DFT results

According to r2SCAN+rVV10, C14H12O8Zn2 (space group I4_1/a) has a minimum H–C interatomic distance of 1.09 Å, a minimum C–O interatomic distance of 1.26 Å, a dNN(C–C) of 1.52 Å and a minimum Zn–O interatomic distance of 1.93 Å.
At the r²SCAN level, Sc3Rh2Si4 (space group C2/m) shows a C_abs/V of a small sphere in water (400–700 nm) of 15 μm²/μm³ and a C_abs/V of a small sphere in water (700–1350 nm) of 5.5 μm²/μm³.